DFT results

formula, space group, case, functional, remark, result
Au₂BrI, Amm2, -, PBE+D3(BJ), -, lattice constant a 3.804 Å; lattice constant b 6.985 Å; lattice constant c 8.421 Å; density 8.917 g/cm³; mean distance to the nearest neighbour 2.619 Å; shortest distance from I to its first shell of neighbours 2.678 Å
Ti₄WC₂N₃, R3m, -, PET-MAD-S 1.6 (machine-learned potential), -, bulk modulus 260 GPa
Cd₄SSeTe₂, Pm, 1.5 GPa, DFT-PBE, -, volume 30.5 Å³ per atom
SiGe₃O₈, Immm, -3% (001) biaxial strain, PBE+D3(BJ), -, "energy relative to the unstrained cell 36.80 meV/atom; mean in-plane stress, positive in tension -22.63 GPa"
InAl₃P₂As₂, R3m, 2 GPa, PET-MAD-S 1.6 (machine-learned potential), -, volume 22.4 Å³ per atom
tetragonal BaTiO3, P4mm, +2.4% biaxial strain in the (110) plane, DFT (r2SCAN), doubtful, hole mass (harmonic mean over directions) 1.286 m_e
HTaO₃, R-3, -, mBJ, -, computed smallest direct gap 4.201 eV
CaAgMnF6, C2/c, -, DFT (r2SCAN), -, largest spin moment on one atom 3.760 μB